First-principles data

Task: estimate the HSE06 result for the (001) face of Sr2Ag in Pnma (11.1 Å slab).
Answer: density of states within about 0.2 eV of the Fermi energy 0.552 states/eV per atom

Q: What does TASK give for the (100) face of BaAuZn2Si in I4mm (8.8 Å slab)?
A: The density of states within about 0.2 eV of the Fermi energy is 0.395 states/eV per atom.

Q: What does HISS+SOC give for the (10-10) face of ThNiAl in P-62m (12.0 Å slab)?
A: The density of states within about 0.2 eV of the Fermi energy is 0.450 states/eV per atom.

Task: estimate the HSE12s result for the (010) surface of PdCo3SiGe3 in Cm (3.6 Å film).
Answer: density of states within about 0.2 eV of the Fermi energy 0.207 states/eV per atom

Q: What does PBEsol give for the (010) surface of Cu3Nb2O8 in P-1 (14.4 Å film) (remark: not the ground state)?
A: The density of states within about 0.2 eV of the Fermi energy is 0.328 states/eV per atom, the spin polarization near E_F is -43.05 % and the largest local magnetic moment (spin contribution) is 0.554 μ_B.

Task: estimate the r2SCAN result for the (11-20) face of SrAuAs in P-6m2 (6.6 Å slab).
Answer: density of states within about 0.2 eV of the Fermi energy 0.191 states/eV per atom

Task: estimate the LDA result for the (10-10) face of AgF in P6_3/mmc (5.3 Å slab) (remark: doubtful: the cell's symmetry or starting geometry may have kept it from a lower structure).
Answer: density of states within about 0.2 eV of the Fermi energy 0.311 states/eV per atom

Task: estimate the HSE06 result for the (010) surface of Ca3YZr2N6 in C2/m (15.1 Å film).
Answer: density of states within about 0.2 eV of the Fermi energy 0.263 states/eV per atom

Task: estimate the PBEsol result for the (001) face of CaSn2Bi2 in Cmcm (6.9 Å slab).
Answer: density of states within about 0.2 eV of the Fermi energy 0.639 states/eV per atom

Q: What does PBEsol give for an ultrathin sheet of VTe5 in Cmcm (2 monolayers)?
A: The density of states within about 0.2 eV of the Fermi energy is 0.244 states/eV per atom and the largest local magnetic moment (spin contribution) is 1.173 μ_B.

Q: What does PBEsol give for the (110) face of MgTi2Mo in P4/mmm (9.1 Å slab)?
A: The density of states within about 0.2 eV of the Fermi energy is 1.223 states/eV per atom.

Q: What does LDA give for the (11-20) face of NiCu3Al3 in R3m (4.0 Å slab)?
A: The density of states within about 0.2 eV of the Fermi energy is 0.617 states/eV per atom.

Q: What does r2SCAN give for the (101) surface of Rh3Si in I4/mcm (6.5 Å film)?
A: The density of states within about 0.2 eV of the Fermi energy is 0.969 states/eV per atom.

Q: What does PBEsol give for LaNiCuGa in R3m?
A: The density of states within about 0.2 eV of the Fermi energy is 0.713 states/eV per atom, the average v_F is 3.885 10⁵ m/s, the shear modulus (VRH average) is 33.91 GPa, the Young's modulus (Voigt–Reuss–Hill average) is 90.16 GPa, the elastic stiffness constant C11 is 162.8 GPa and the elastic stiffness constant C12 is 71.45 GPa.

Q: What does HSE12s give for the (110) surface of Ti2MoPd in Fm-3m (6.6 Å film)?
A: The density of states within about 0.2 eV of the Fermi energy is 0.618 states/eV per atom.

Task: estimate the optPBE-vdW result for the (100) face of Ag7Cu in Cmmm (7.8 Å slab).
Answer: density of states within about 0.2 eV of the Fermi energy 0.271 states/eV per atom

Q: What does r2SCAN give for Cu3In in I4/mmm?
A: The density of states within about 0.2 eV of the Fermi energy is 0.264 states/eV per atom and the average v_F is 12.87 10⁵ m/s.

Q: What does HSE12s give for the (100) face of Ti2BN in Cmcm (4.7 Å slab)?
A: The density of states within about 0.2 eV of the Fermi energy is 0.507 states/eV per atom.

Task: estimate the PBEsol result for the (11-20) face of CaPtAs in P-6m2 (6.3 Å slab).
Answer: density of states within about 0.2 eV of the Fermi energy 0.371 states/eV per atom

Q: What does r²SCAN+D3(BJ)-ATM+SOC give for an ultrathin sheet of TaMoSe4 in Pm (2 monolayers)?
A: The density of states within about 0.2 eV of the Fermi energy is 0.490 states/eV per atom.

Task: estimate the r²SCAN+D3(BJ) result for the (001) face of Sr4Ag in I4/m (4.0 Å slab) (remark: doubtful).
Answer: density of states within about 0.2 eV of the Fermi energy 0.740 states/eV per atom

Task: estimate the HSE06 result for the (110) surface of CoCr2Se4 in C2/m (6.8 Å film).
Answer: density of states within about 0.2 eV of the Fermi energy 0.087 states/eV per atom, spin polarization near E_F 100 % and largest local magnetic moment (spin contribution) 3.248 μ_B

Q: What does r²SCAN+D3(BJ) give for the (010) face of ordered Hf0.5Zr0.5Ge in Pmc2_1 (16.0 Å slab)?
A: The density of states within about 0.2 eV of the Fermi energy is 0.575 states/eV per atom.

Q: What does MS0 give for the (11-20) face of SrAuAg2 in R3m (9.3 Å slab)?
A: The density of states within about 0.2 eV of the Fermi energy is 0.375 states/eV per atom.